Calculations on hexagonal hafnium diboride (uniaxial strain ε = +1.6% along [0001]) with SCAN yield a N(E) within ~0.2 eV of EF of 0.096 states/eV per atom, an energy relative to the unstrained structure of 2.776 meV atom⁻¹ and an applied uniaxial stress (σ > 0 for tension) of 6.502 GPa.